Simulation summary

rearranged form of amorphous HfO2 with F, then modified (O replaced by 2 F: 3.3 per nm²), recoil ejection of HfF from the surface, entire HfF fragment knocked perpendicularly away from the surface, initially held by 6 Hf–F bonds with its Hf atom 1.82 Å lower than the highest atom, lateral cell area 1.19 nm², 0 K / DFT-r2SCAN (remark: a learned potential made the glass; on a coarse k-mesh that may miss the band edges) / calculated band gap of the slab (before the kick) 4.48 eV
B substituting for one Ti atom at a depth of 3.1 Å in Si/Ti-terminated TiSi(210), axis convention b < c < a, B does not stay on the substitutional site / BEEF-vdW on rescaled rev-vdW-DF2 geometries (remark: the same calculation in rev-vdW-DF2 missed its lab check on pure metals; metastable, as the impurity lies lower away from the site) / substitution energy (B taken from gaseous BH3 minus 3/2 H2, Ti returned to solid Ti) 3.59 eV / segregation energy (from the like site 5.1 Å deep, negative if this site is favored) 0.65 eV
the gas-phase protolysis Al(C2H5)3 + CH3SH → Al(C2H5)2(CH3S) + C2H6 / r2SCAN-D4//ωB97X-D3(BJ) (remark: the same calculation in ωB97M-V missed its lab check on activation energies) / activation enthalpy at 298 K (from separated reactants, singlet path) -18.7 kJ/mol
Ti(N(CH3)2)2Cl2 adsorbed on Al-terminated Al3Ti(110) precovered with 8.6 C per nm², 1.4 nm² cell / optB88-vdW//rev-vdW-DF2 (remark: the same calculation in rev-vdW-DF2 missed its lab check on clean surfaces; the surface itself rearranges; the layer rearranges into a lower form than its reference; it may split as it lands; the layer has a lower arrangement that the search missed; may include a further rebuilding of the surface) / adsorption energy (negative if bound) -3.72 eV / change in adsorption energy from the clean surface (positive if weaker) -1.48 eV
amorphous SiO2 with 4.1 OH per nm², band of the bend of OH bonded to Si (mixed with the Si-O stretch of OH bonded to Si; the higher in wavenumber of 2 such; one mode per cell) at the reacting site before the step O-H* + O-HfBr3* → (O)2HfBr2* + HBr (earlier: HfBr4 binds at O-H and loses Br as HBr), 1.5 nm² cell / rev-vdW-DF2 (remark: such values missed their lab check in r2SCAN+rVV10; one small patch, and a learned potential made the glass) / harmonic wavenumber 927 cm-1
pristine W(110) slab, band of the C-H stretch of CH bonded to two C and W (the 2nd highest in wavenumber of 3 such; one mode per cell) at the reacting site after the step aniline → NHPh* + H* (aniline dissociates at a bond to H), A_cell = 1.1 nm² / DFT-PBEsol (remark: not checked against measurements; the product may have lower forms) / infrared intensity (per cell, field normal to the surface) 1.0 km/mol
bare GaN(10-10), surface N atom (bonded to 3 Ga, and to Al of the adsorbate; 0.1 Å above the adsorbate-free surface's top heavy atom; one of 2 alike) beside reacted AlEt3 (split into C2H5Al (on Ga and N) and 2 × C2H5 (on Ga)), coverage 1.01 per nm² / PBEsol ΔSCF on r2SCAN+rVV10 geometries (remark: its lab check passed, but had no case like this; other products may be lower) / core-level N 1s binding energy (from the vacuum level of the adsorbate-free surface, calibrated to one measured line) 401.84 eV / core-level N 1s binding-energy shift (relative to the substrate's own line) -0.24 eV
ruthenium aluminide (No. 221), vacancy-mediated migration of tantalum, begun from Ta on an Ru site and an Ru vacancy, lowest pair configuration with Ta relocated to an Al site / PBEsol on r2SCAN geometries (remark: not checked against measurements; an upper bound; activation energies built on it missed their lab check) / migration barrier (in all three dimensions) 2.86 eV / top of the highest hop in which the guest moves (above the lowest guest-vacancy pair) 2.15 eV